DFT results

| Formula | Space group | System | Theory | Remark | Result |
|---|---|---|---|---|---|
| second transition state (TS2) in the mechanism by which H3PO4 cleaves the Ge–O bond of Ge(OH)3-OGe(OH)3 (a cluster representing GeO2) in water | - | no further explicit waters, etchant at 1 mol/L, associative path; at this point: Ge-O breaks | ωB97M-V/SMD//B3LYP-D4 | - | WBI(Ge–O_leaving) 0.13; IAO net charge q(Ge) of the central atom 1.79 e; intrinsic atomic orbital (IAO) charge of the departing oxygen -0.82 e |
| RuTi | Pm-3m, no. 221 | silver diffusing by the vacancy mechanism, substitutional on the Ru site, paired with V_Ru | RPBE on r²SCAN geometries | the same calculation in r2SCAN missed its lab check; an upper bound | Q at fixed vacancy concentration 3.58 eV |
| O vacancy with added N near the interface of Al2O3 on cation-terminated In0.5Ga0.5As(001) | - | depth 0.1 Å in In0.5Ga0.5As from interface 1, upper cation-terminated In0.5Ga0.5As(001)/Al2O3 interface | r2SCAN | one site in one model; includes a wider rearrangement of the stack; not checked against measurements | final-minus-initial energy of the passivation reaction, exchanging atoms with molecular N2, at EF = Ev + Eg/2 of In0.5Ga0.5As 0.77 eV; passivation energy ΔE_pass with NH3 as precursor and 3/2 H2 as by-product (negative = exothermic), EF at midgap of In0.5Ga0.5As 1.76 eV |
| single Nb adatom at a close-packed step of Rh(100) | - | - | PBEsol | - | step-foot site energy referenced to the terrace -0.442 eV |
| reaction Mo((CH3)3CN)2(N(CH3)2)2* → Mo((CH3)3CN)2(CH3NCH2)(N(CH3)2)* + H* on Si-terminated tetragonal MoSi2(112) precovered with 4.8 H per nm² | - | supercell area of 1.65 nm² | rev-vdW-DF2 | this method missed its lab check on clean surfaces' barriers; the barrier may be far too high, as the path may not begin at the reactant's lowest pose; the surface itself rearranges; the layer rearranges into a higher form than its reference, and a lower one may exist | activation energy (Ea) relative to the adsorbed reactant state 1.07 eV; apparent activation energy relative to the gas-phase reactant -1.78 eV; ΔΔE_TS (covered − clean, each vs. gas phase) -0.06 eV |
| amorphous In-Ga-Zn oxide (In:Ga:Zn = 3:2:1) | - | O atom (bonded to 3 In and 1 Zn; 3.19 Å from the defect) at an O vacancy (charge +2; the missing O was bonded to 4 In; nearest metals In at 2.3 Å, In at 2.5 Å, In at 2.6 Å, In at 2.9 Å and In at 3.2 Å) | r2SCAN | such values missed their lab check; a learned potential made the glass; the sign means little, as η is near 1 | C_Q (e²qQ/h) of ¹⁷O -2.46 MHz; EFG tensor asymmetry 0.93 |
| zincblende CdTe | - | nickel at the cadmium position (Ni_Cd), dopant-favourable growth limit, (Δμ_Ni, Δμ_Cd) = (-0.01, -0.63) eV with respect to the elements | r²SCAN+rVV10 with HSE06 band edges | the defect may not keep this charge in a larger cell; not checked against measurements | formation energy at the VBM for charge state +1 0.98 eV |
| wurtzite Zn0.67Mg0.33O with 4.17% Be on the cation sublattice | - | stress-free, Zn30Mg16Be2O48 SQS supercell, one configuration | HSE06 | not checked against measurements | piezoelectric coupling coefficient kt^2 10.5 % |
| pristine α-Al2O3(0001) | - | reaction AlCl3(N2H4)2* + 3 H* (on O) → Al vacancy holding 3 H + AlCl3(N2H4)2(g) at a top Al atom (originally bonded to 3 O), 1.37 nm² supercell | HSE06-D3(BJ)//r²SCAN+rVV10 | not checked against measurements; a state may be metastable | energy required for desorption of the etch product 4.19 eV |
| amorphous 1:3:6 indium-gallium-zinc oxide | - | O atom (bonded to 1 In and 2 Zn; 3.95 Å from the defect) at two interstitial H from a split H2 (charge 0; as one H on metal and a hydroxyl; the metals nearest to either H are Zn at 1.7 Å, Zn at 1.8 Å, Ga at 2.3 Å, Zn at 2.5 Å and In at 2.7 Å) | r2SCAN | such values missed their lab check; a learned potential made the glass | C_Q (e²qQ/h) of ¹⁷O 1.89 MHz; EFG tensor asymmetry 0.73 |
| reaction Ir(acac)(CO)2* → Ir(acac)(CO)* + CO* on Ir(111) precovered with 5.6 CO per nm² | - | 1.61 nm² cell, acac: acetylacetonate | harmonic transition-state theory on RPBE//rev-vdW-DF2 | may be too fast, as any rise to the separated fragments isn't counted; the reactant is unbound in this method, so this means little | log10 kf(200 °C) in s⁻¹ 7.3; log10 kf(300 °C) in s⁻¹ 8.4; log10 kf(400 °C) in s⁻¹ 9.2 |
| monoclinic HfO2 | P21/c, no. 14 | osmium at the hafnium position (Os_Hf), defect charge +3, electron spin 1/2, point symmetry ~C1 | DD-PBE0 on HSE06 geometries | - | total spin population on the Hf atoms 0.01 electrons; total spin population on the O atoms 0.33 electrons; total spin population on the Os atoms 0.66 electrons |
| gallium zinc oxide (amorphous, 1 Ga per 5 Zn) | - | Zn atom (bonded to 4 O at 1.94 to 2.03 Å), non-defective cell, melt-quench realization 4 | LAK on r²SCAN geometries | such values missed their lab check; a learned potential made the glass | ⁶⁷Zn C_Q 18.7 MHz |
| wurtzite GaN with Be on 4.17% of the cation sites and Ge on 4.17% of the cation sites | - | stress-free, one quasi-random Ga44Be2Ge2N48 cell | PBEsol | not checked against measurements | ε⊥(0) relative to c at fixed strain 10.18; static relative permittivity εr along c at constant strain 11.27 |
| amorphous In-Ga oxide (In:Ga = 2:1) | - | O atom (bonded to 1 In and 2 Ga at 1.85 to 2.26 Å), defect-free, quenched sample 3 | r²SCAN with semicore states | such values missed their lab check; a learned potential made the glass | C_Q (e²qQ/h) of ¹⁷O 3.03 MHz |
| amorphous 1:1:4 indium-gallium-zinc oxide | - | Zn atom (neighbours O at 1.84, 1.91 and 1.92 Å; nearest metal Zn at 2.98 Å; 2.73 Å from the defect) at interstitial H (charge +1; as a hydroxyl; nearest metals Zn at 2.4 Å, In at 2.5 Å, Zn at 2.5 Å, In at 2.6 Å and Zn at 2.7 Å) | r2SCAN | such values missed their lab check; a learned potential made the glass; includes a lasting rearrangement of the glass | ⁶⁷Zn C_Q 49.8 MHz; EFG tensor asymmetry 0.63 |